First-principles data

r2SCAN run on Sc2AsSe (R-3m), (11-20) slab, 9.5 Å film finished: workfunction = 3.32 eV
PBEsol run on strontium titanium fluoride SrTiF6, (110) film, about 9 Å thick (on the ordered crystal's own axes), with Br for the outermost F finished: workfunction = 4.41 eV